Simulation summary

According to DD-PBE0, GaAl2Sb3 (I-4m2, no. 119) has a computed smallest direct gap of 1.001 eV. At the hybrid DFT (HSE06) level, Ba3Ti2S6 (I4/mmm, no. 139) (ε_biax = +1% in the (001) plane) shows a net magnetic moment of 0.18 μB/atom. At the DFT (r2SCAN) level, TiWSi (I4mm, no. 107) shows a density of states within about 0.2 eV of the Fermi level of 0.422 states/eV per atom, a mean Fermi velocity of 3.911 10⁵ m/s, a Drude plasma energy (mean over directions) of 3.655 eV, a Drude plasma energy (in the basal plane) of 3.410 eV, a Drude plasma energy (along c) of 4.100 eV and a resistivity times mean free path, ρλ (mean over directions) of 17.30 10⁻¹⁶ Ω m². At the DFT (r2SCAN) level, Pd2Cl5F3 (Cm) shows a highest zone-centre vibration of the computed cell of 622.9 cm⁻¹ and an energy of mixing from PdF4 and PdCl4 in the I41md structure of -2.675 meV/atom. According to DFT (LDA), W4Ti2C3Si3 (P3m1, no. 156) has a volume of 12.3 Å³/atom. According to HSE06+D3(BJ), VN2S6 (R3) (+2.25% biaxial strain in the (0001) plane, other dimensions held) has a computed band gap of 0.00 eV. At the DFT-PBEsol level, In6WO12 (R-3) (-1.5% biaxial strain in the (0001) plane) shows a lowest optical phonon at the zone centre (negative if imaginary) of 91.72 cm⁻¹, a mean electronic relative permittivity of 5.419, a long-wavelength refractive index (mean over directions) of 2.328 and a birefringence (extraordinary less ordinary index) of -0.075. At the DFT-PBEsol level, Ni3AgN (Pm-3m, no. 221) (ε_biax = +3% in the (001) plane) (remark: without LO-TO splitting) shows a highest zone-center phonon frequency of 647 cm-1. At the DFT-PBEsol level, CsRbNa2TiTe4 (P2, no. 3) (remark: doubtful) shows a mean electron effective mass of 1.72 m_e. According to DFT-PBEsol, CsKPdC2 (P3m1, no. 156) (in the RbKPdC2 lattice) (remark: without LO-TO splitting) has a highest zone-center phonon frequency of 1846 cm-1. At the SevenNet-0+D3(BJ) (machine-learned potential) level, BSe (boron monoselenide) (Fmm2, no. 42) (remark: doubtful: it relaxed to a cell whose proportions differ from the given one's by over 8%) shows a volume of 15.8 Å³/atom. At the DFT-PBEsol level, In5P3Sb2 (R3m, no. 160) shows a bulk modulus of 54 GPa.